DFT results

r2SCAN+rVV10 predicts that CeLi2P2 [P-3m1, trigonal] has an energy of formation of -1.13 eV per atom.
r²SCAN predicts that Be3Ni4Si3 [P3m1, trigonal] has an energy of formation of -0.45 eV per atom.
r²SCAN predicts that H2OSc2 [P-3m1, trigonal] has an energy of formation of -1.75 eV per atom.
HSE gives AgBiCl2S [Cmcm, orthorhombic] an energy of formation of -0.68 eV per atom.
r²SCAN predicts that CaGeO4Zn [I-4, tetragonal] has an energy of formation of -2.19 eV per atom.
r²SCAN predicts that SmRhSi3 [I4mm] has an energy of formation of -0.83 eV per atom.
r2SCAN+rVV10 gives Ge7Si [P-43m, cubic] an energy of formation of 0.01 eV per atom.
r2SCAN+D4 predicts that AsClSe [P21/c, monoclinic] has an energy of formation of -0.45 eV per atom.
r²SCAN predicts that N3NbO2Zr2 [Cmcm, orthorhombic] has an energy of formation of -2.29 eV per atom.
r2SCAN+rVV10 gives CuORb [Cmcm, orthorhombic] an energy of formation of -1.06 eV per atom.
rev-vdW-DF2 predicts that BrSTi [Pmmn, orthorhombic] has an energy of formation of -1.42 eV per atom.
r2SCAN+rVV10 predicts that Bi2ClCsF6 [C2/m, monoclinic] has an energy of formation of -2.57 eV per atom.
r²SCAN predicts that layered perovskite LaLiO4Ti has an energy of formation of -3.31 eV per atom.
r²SCAN predicts that AgLuPtY [F-43m, cubic] has an energy of formation of -0.83 eV per atom.
optB86b-vdW gives CuH2N [Cmcm, orthorhombic] an energy of formation of -0.09 eV per atom.
GGA-PBEsol predicts that LiCaLaIr3 [R3m] has an energy of formation of -0.42 eV per atom.
GGA-PBEsol gives CaPd3Zn2 [P6/mmm, hexagonal] an energy of formation of -0.62 eV per atom.
r²SCAN predicts that As4H6NbO18Ta [P1, triclinic] has an energy of formation of -1.59 eV per atom.
r²SCAN predicts that CoGaRh2 [Fm-3m, cubic] has an energy of formation of -0.37 eV per atom.
r2SCAN+rVV10 predicts that TlSbS2 [Cm] has an energy of formation of -0.38 eV per atom.
GGA-PBEsol predicts that GeI5La4 [C2/m, monoclinic] has an energy of formation of -1.34 eV per atom.
r²SCAN predicts that MoO8SiSm2 [I-4, tetragonal] has an energy of formation of -3.15 eV per atom.
r²SCAN predicts that CuK3Mo2O8 [C2, monoclinic] has an energy of formation of -2.04 eV per atom.
r2SCAN+rVV10 gives Al4C7Si4 [R-3m, rhombohedral] an energy of formation of -0.20 eV per atom.
r²SCAN gives Be2Cu3Li [P4/mmm, tetragonal] an energy of formation of -0.06 eV per atom.
r²SCAN predicts that MgIr4Al3 [Im-3m] has an energy of formation of -0.94 eV per atom.
r²SCAN predicts that CIr7Ni2 [P-3m1, trigonal] has an energy of formation of 0.14 eV per atom.
r²SCAN gives BePdSi3 [P-4m2, tetragonal] an energy of formation of 0.15 eV per atom.
r2SCAN+rVV10 gives BaIZn [P-3m1, trigonal] an energy of formation of -1.00 eV per atom.
r2SCAN+rVV10 gives As2KPt2 [C2/m, monoclinic] an energy of formation of -0.46 eV per atom.
r2SCAN+rVV10 gives HgTe4Zn3 [I-42m, tetragonal] an energy of formation of -0.44 eV per atom.
r²SCAN gives KNa2O4V [P21/m, monoclinic] an energy of formation of -2.34 eV per atom.